First-principles data

Sc2VAl3 (space group R-3m) | r2SCAN | small-sphere absorption in water over the 400–700 nm range 15 μm²/μm³ | small-sphere absorption in water over the 700–1350 nm range 4.6 μm²/μm³